DFT results

[r2SCAN+rVV10] Cd7(BF4)2S6 [P-4]: mass density = 4.34 g/cc, energy relative to competing phases = 88 meV per atom, cohesive energy = 3.81 eV atom⁻¹
[r2SCAN] Ta4Ni3IrPt4 intermetallic [No. 6]: mass density = 17.33 g/cc, energy relative to competing phases = 38 meV per atom, cohesive energy = 6.91 eV atom⁻¹, DOS at EF = 0.32 per eV per atom
[r2SCAN] UCo4B4 [P42/nmc]: mass density = 9.78 g/cc, energy relative to competing phases = 18 meV per atom, cohesive energy = 5.80 eV atom⁻¹, DOS at EF = 0.46 per eV per atom; vs observed: density 9.39 g/cm³ (CeCo4B4 type, X-ray diffraction)
[r2SCAN] W5Re2Ge2 (tungsten rhenium germanide) [No. 139]: mass density = 17.33 g/cc, cohesive energy = 6.90 eV atom⁻¹, DOS at EF = 0.326 per eV per atom
[r2SCAN+rVV10] Cd2S2Sb2Se3 [No. 186]: mass density = 5.39 g/cc, cohesive energy = 2.92 eV atom⁻¹, DOS at EF = 0.024 per eV per atom
[r2SCAN+rVV10] AsLaTeZn [No. 156]: mass density = 5.95 g/cc, energy relative to competing phases = 94 meV per atom, cohesive energy = 3.98 eV atom⁻¹
[r2SCAN+rVV10] LaSb2Se [No. 129]: mass density = 6.85 g/cc, energy relative to competing phases = 156 meV per atom, cohesive energy = 4.31 eV atom⁻¹, DOS at EF = 0.55 per eV per atom
[r2SCAN] CsNi16Al10Te2 [P4/mmm]: mass density = 6.52 g/cc, energy relative to competing phases = 50 meV per atom, cohesive energy = 4.54 eV atom⁻¹, DOS at EF = 0.52 per eV per atom
[r2SCAN] CoSb2 [P21/c]: mass density = 8.32 g/cc, energy relative to competing phases = 107 meV per atom, cohesive energy = 3.29 eV atom⁻¹, DOS at EF = 0.37 per eV per atom; vs observed: CoSb2 (arsenopyrite, P21/c): density 8.37 g/cm³ (298 K)
[r2SCAN] Na3O4Sb [No. 13]: mass density = 4.36 g/cc, energy relative to competing phases = -95 meV per atom, cohesive energy = 3.97 eV atom⁻¹
[r2SCAN+rVV10] KSr2ScCu2Zn2 [P-6m2]: mass density = 3.52 g/cc, energy relative to competing phases = 34 meV per atom, cohesive energy = 2.75 eV atom⁻¹, DOS at EF = 0.85 per eV per atom
[r2SCAN] pyrochlore O7Rh2Tl2: mass density = 9.22 g/cc, energy relative to competing phases = -15 meV per atom, cohesive energy = 4.06 eV atom⁻¹, DOS at EF = 0.27 per eV per atom
[r2SCAN+rVV10] F5NaOTe [No. 85]: mass density = 3.80 g/cc, energy relative to competing phases = 71 meV per atom, cohesive energy = 3.53 eV atom⁻¹
[r2SCAN] Cs2NaYH3F3 [R3m]: mass density = 3.82 g/cc, energy relative to competing phases = 37 meV per atom, cohesive energy = 3.61 eV atom⁻¹
[r2SCAN] HfZn3 intermetallic [No. 221]: mass density = 9.74 g/cc, energy relative to competing phases = 26 meV per atom, cohesive energy = 2.91 eV atom⁻¹, DOS at EF = 0.57 per eV per atom
[r2SCAN] Zn12Sn5Si7N24 [P1]: mass density = 5.74 g/cc, energy relative to competing phases = 23 meV per atom, cohesive energy = 4.36 eV atom⁻¹
[r2SCAN+rVV10] CaGaGeO6Y [No. 7]: mass density = 5.75 g/cc, energy relative to competing phases = 42 meV per atom, cohesive energy = 5.90 eV atom⁻¹
[r2SCAN] Sr2NiNbO6 (strontium nickel niobium oxide) [No. 87]: mass density = 5.86 g/cc, energy relative to competing phases = 5 meV per atom, cohesive energy = 5.86 eV atom⁻¹
[r2SCAN] Zr2Si2AsTe [P4mm]: mass density = 6.23 g/cc, cohesive energy = 5.15 eV atom⁻¹, DOS at EF = 0.286 per eV per atom
[HSE06] CrO24Sr7Ta4V4 [No. 35]: mass density = 6.58 g/cc, energy relative to competing phases = 33 meV per atom
[r2SCAN+rVV10] MgCd4Se5 [I-4]: mass density = 5.17 g/cc, energy relative to competing phases = 6 meV per atom, cohesive energy = 2.93 eV atom⁻¹
[r2SCAN] ZrMo2C2 (zirconium molybdenum carbide) [No. 166]: mass density = 8.10 g/cc, energy relative to competing phases = 80 meV per atom, cohesive energy = 6.84 eV atom⁻¹, DOS at EF = 0.52 per eV per atom
[r2SCAN+D4] Ge2O6Te [No. 157]: mass density = 6.22 g/cc, energy relative to competing phases = 106 meV per atom
[r2SCAN] Sr8Ca8Y7Ru8O45(BO3) [P1]: mass density = 5.10 g/cc, energy relative to competing phases = 37 meV per atom, cohesive energy = 5.83 eV atom⁻¹
[r2SCAN] SrIr4Al2Si2 (strontium iridium aluminum silicide) [No. 129]: mass density = 11.29 g/cc, energy relative to competing phases = 9 meV per atom, cohesive energy = 6.19 eV atom⁻¹, DOS at EF = 0.20 per eV per atom
[r2SCAN] NaP3Si2 [No. 15]: mass density = 2.30 g/cc, energy relative to competing phases = -47 meV per atom, cohesive energy = 3.80 eV atom⁻¹
[r2SCAN] Ca2Pd2Sb (calcium palladium antimonide) [No. 127]: mass density = 6.11 g/cc, energy relative to competing phases = 137 meV per atom, cohesive energy = 3.79 eV atom⁻¹, DOS at EF = 0.49 per eV per atom
[r2SCAN+rVV10] Mg3WO6 (magnesium tungsten oxide) [No. 139]: mass density = 5.60 g/cc, energy relative to competing phases = 200 meV per atom, cohesive energy = 5.72 eV atom⁻¹
[r2SCAN+rVV10] AsLaOSn [No. 164]: mass density = 6.40 g/cc, energy relative to competing phases = -42 meV per atom, cohesive energy = 5.38 eV atom⁻¹
[r2SCAN+rVV10] As3B4S4 [No. 149]: mass density = 3.34 g/cc, energy relative to competing phases = 21 meV per atom, cohesive energy = 4.58 eV atom⁻¹
[r2SCAN] O7Si4Te [No. 190]: mass density = 2.34 g/cc, energy relative to competing phases = 65 meV per atom, cohesive energy = 5.99 eV atom⁻¹
[r2SCAN+rVV10] KNa3Pb4Te2Se4 [R-3m]: mass density = 5.94 g/cc, energy relative to competing phases = 61 meV per atom, cohesive energy = 3.14 eV atom⁻¹